Calculated properties

We ran r2SCAN on WInO₄ (#164) and found that its theoretical minimum vertical gap between the valence and conduction bands is 4.14 eV. We ran HSE06 on TbVO4 (I41/amd) (remark: 4f levels left out) and found that its theoretical minimum vertical gap between the valence and conduction bands is 4.49 eV and its theoretical Eg (with SOC) is 4.49 eV. We ran r2SCAN on Sm3AgSiSe3S4 (P63) (remark: 4f levels left out) and found that its theoretical minimum vertical gap between the valence and conduction bands is 2.02 eV. We ran r²SCAN+rVV10 on VO2F (Cmcm) and found that its theoretical minimum vertical gap between the valence and conduction bands is 1.95 eV. When ULi₃N₃ (#221) is calculated with HSE06, the theoretical minimum vertical gap between the valence and conduction bands is 1.01 eV. We ran HSE06 on Lu₅Tm₃O₁₂ (#148) (remark: 4f levels left out) and found that its theoretical minimum vertical gap between the valence and conduction bands is 5.40 eV and its theoretical Eg (with SOC) is 5.30 eV. When BaGe₂Te₃Se₂ (#227) is calculated with r²SCAN+rVV10, the theoretical minimum vertical gap between the valence and conduction bands is 0.79 eV. We ran HSE06 on CaRu2H6 (Pnma) and found that its theoretical minimum vertical gap between the valence and conduction bands is 1.77 eV and its volumetric mass density is 5.64 g/cc.